DFT results

Na2CaPuF8 in I-4m2 was studied in r2SCAN+U, where its size of the spin moment per plutonium atom with spin-orbit interaction included equals 3.43 μB and its total spin magnetic moment with spin-orbit coupling equals 3.85 μB per formula unit.

Within r2SCAN+U, TiUF6 in Immm, #71 is found to have a m(U) of 2.44 μB and a m(Ti) of 0.76 μB.

Within DFT (r2SCAN), Pu2C3-type Yb2C3 is found to have an enthalpy of formation of -0.32 eV atom⁻¹.

Pd3BaSi2 in C2/m, #12 was studied in DFT (r2SCAN), where its imaginary part of the interband dielectric function at 0.5 eV equals 82, its imaginary part of the interband dielectric function at 0.75 eV equals 57, its imaginary part of the interband dielectric function at 1 eV equals 39, its imaginary part of the interband dielectric function at 1.25 eV equals 29, its imaginary part of the interband dielectric function at 1.5 eV equals 21 and its imaginary part of the interband dielectric function at 2 eV equals 11.

Gd3CuSiS7 in P63 was studied in hybrid DFT (HSE06), where its calculated band gap equals 2.60 eV.

Within r2SCAN with spin–orbit coupling, ordered CuAlSe1.5S0.5 in C2, #5 is found to have a VB spin splitting of 3 meV, a spin-splitting parameter α of the valence band of 0.12 eV Å, a spin-splitting energy ΔE (CB) of 0.00 meV and a conduction-band spin-splitting coefficient α of 0.06 eV Å.

Within DFT (r2SCAN), WCrB2 in Amm2 is found to have a W 5d projected DOS at the Fermi level (states/eV per W atom) of 0.64, a Cr 3d projected DOS at the Fermi level (states/eV per Cr atom) of 1.22 and a B 2p projected DOS at the Fermi level (states/eV per B atom) of 0.090.

Sr11Sb10 in I4/mmm was studied in r2SCAN+rVV10, where its ρλ along the worst axis equals 116 ×10⁻¹⁶ Ω m² and its spin polarization of the current equals 31 %.